First-principles data

| compound | case | theory | remark | result |
|---|---|---|---|---|
| Cl_i in low-density a-InGaZnO4 (ρ = 5.24 g/cm³) | at a site hosting a chloride anion at q = -1, Cl coordinated to Zn (2.47 Å) and In (2.68 Å), E_F = E_C, ½Cl2 reference | HISS | a learned potential made the glass; not checked against measurements; one site in one model | defect formation energy E^f[X^q] for q = -1 -1.77 eV |
| CCC(C)CCHCO adsorbed on Ru(10-11) | - | optB88-vdW//rev-vdW-DF2 | the same calculation in rev-vdW-DF2 missed its lab check | E_form (ref. CH4(g), H2O(g), H2(g)) 8.68 eV |
| cyclo-CH2CH2CH2CHCHCH_ads at the Mo(321) surface | - | rev-vdW-DF2 | this method missed its lab check | formation energy (reference species: CH4(g), H2(g)) 3.35 eV |
| CH3CH(CH3)NCHCNC(CH2)CH3 adsorbed on the Si-terminated NiSi2(111) surface | - | r²SCAN+rVV10//rev-vdW-DF2 | the same calculation in rev-vdW-DF2 missed its lab check | E_form (ref. CH4(g), NH3(g), H2(g)) 8.07 eV |
| O_i in a-In-Zn-O (In:Zn = 1:3) | at a site where it rests at charge 0 as a peroxide ion, with O bonded to Zn at 1.98 Å, Zn at 2.04 Å, Zn at 2.42 Å, and O bonded to Zn at 1.98 Å, Zn at 2.04 Å, Fermi level at the conduction band minimum, against ½O2 | HISS | a learned potential made the glass; not checked against measurements, and a related check on crystals missed; one site in one model | defect formation energy E^f[X^q] for q = 0 0.51 eV; defect formation energy E^f[X^q] for q = -2 -1.01 eV |
| CHC adsorbed on Rh(111) precovered with 13.9 O per nm² | 1.01 nm² cell | RPBE//rev-vdW-DF2 | the same calculation in rev-vdW-DF2 missed its lab check on clean surfaces | formation energy (reference species: CH4(g), H2(g)) 6.18 eV; E_ads − E_ads(clean surface), positive if weaker 2.98 eV |
| adsorbed CH2C on Ir(111) with preadsorbed I at 3.9 atoms/nm² | surface cell area 1.03 nm² | rev-vdW-DF2 | this method missed its lab check on clean surfaces | formation energy (reference species: CH4(g), H2(g)) 1.76 eV; E_ads − E_ads(clean surface), positive if weaker 0.41 eV |
| N dopant at the O site of amorphous In-Ga-O with cation ratio In:Ga = 1:2 | O site initially coordinated by four Ga (1.88, 1.94, 2.03, 2.07 Å), Fermi level at the CBM, chemical potentials from ½N2 and ½O2 | HISS | a learned potential made the glass; not checked against measurements, and a related check on crystals missed; one site in one model | defect formation energy E^f[X^q] for q = +1 6.65 eV; defect formation energy E^f[X^q] for q = -1 3.75 eV |
| CH3CCHC(CH3)O on the mixed aluminum/scandium-terminated Al3Sc (111) surface | - | optB88-vdW//rev-vdW-DF2 | the same calculation in rev-vdW-DF2 missed its lab check | E_form (ref. CH4(g), H2O(g), H2(g)) 3.26 eV |
| Cl_O in amorphous In-Ga-Zn-O (In:Ga:Zn = 1:1:4) | O position with first-shell Zn at 1.97, 1.97 Å and In at 2.08, 2.48 Å in the undefected host, E_F at the CB minimum, (1/2)Cl2 and (1/2)O2 as energy references | r2SCAN | a learned potential made the glass; not checked against measurements; one site in one model; in a larger cell the conduction band may take its electrons; includes a lasting rearrangement of the glass | defect formation energy E^f[X^q] for q = -1 3.39 eV |
| interstitial Cl in amorphous In-Ga oxide (In:Ga = 2:1) | at a site where it rests at charge -1 as a chloride ion, with Cl bonded to In at 2.51 Å, In at 2.53 Å, Fermi level at the conduction band minimum, against ½Cl2 | HSE06 (relaxed in HSE06) | a learned potential made the glass; not checked against measurements; one site in one model | defect formation energy E^f[X^q] for q = -1 0.13 eV |
| an O vacancy near the interface of amorphous HfO2 on amorphous InGaZn4O7 | 1.0 Å into the amorphous HfO2 from interface 1, at a site bonded to 2 Hf + 1 Zn, Fermi level at the VBM of amorphous InGaZn4O7, against O2 molecules | HISS | one site in one model; the defect moves or rebonds away from this site; not converged with the cell's size; a lower structure may be missing; not checked against measurements | E^f (q = +2) -3.47 eV |
| peroxo species hosting self-trapped holes (charge state +2) in amorphous In-Ga-Zn-O (cation composition 2:1:2) | on atoms within a few Å of an O site at the top of the valence band, originally bonded to In at 2.06 Å, In at 2.08 Å, Zn at 2.09 Å, Zn at 2.20 Å, Fermi level at the conduction band minimum, against the perfect film | HSE06 (relaxed in HSE06) | a learned potential made the glass; not checked against measurements, and a related check on crystals missed; one site in one model | defect formation energy E^f[X^q] for q = +2 3.32 eV |
| Al(dmap)I adsorbed on Al-terminated θ-CuAl2(001) | dmap: 1-dimethylamino-2-propoxide | RPBE//rev-vdW-DF2 | the same calculation in rev-vdW-DF2 missed its lab check | formation energy (against Al(s), CH4(g), H2O(g), NH3(g), HI(g) and H2(g)) 2.92 eV |
| CH3N(C)CH2CO adsorbate on Ni(111) | - | rev-vdW-DF2 | this method missed its lab check | E_f (vs. CH4(g), NH3(g), H2O(g), H2(g)) 4.48 eV |